First-principles data

tetragonal Ni9CoFe2 (P4/mmm, no. 123), Co-site Al, 1 out of 4 by r²SCAN => substitution energy -1.67 eV
tetragonal BiSrLi (P4/nmm, no. 129), Li-site Zn, 1 out of 8 by r²SCAN => substitution energy 1.53 eV
tetragonal GaSiTe4 (I-4, no. 82), Te-site Br, 1 out of 20 by GGA-PBEsol => substitution energy -0.87 eV
tetragonal GaCa5Ge2 (I4/mcm, no. 140), Ga-site In, 1 out of 4 by HSE => substitution energy -0.28 eV
orthorhombic Bi2Ag2Ba (Cmme, no. 67), Bi-site Au (5-fold site), 1 out of 12 by mBEEF (remark: doubtful: it includes the strain energy of another functional's geometry) => substitution energy 0.39 eV
CaPd12 (P6/mmm), Co substituting for Pd (10-fold site), 1 in 36 by GGA-PBEsol => substitution energy 0.12 eV
monoclinic TiZrSe4 (P2/m, no. 10), Zr-site Ta, 1 out of 4 by vdW-DF (remark: doubtful: it includes the strain energy of another functional's geometry) => substitution energy 2.07 eV
delta-Ni2Al3 (P-3m1, no. 164), Ni-site Zn, 1 out of 12 by r²SCAN => substitution energy 1.34 eV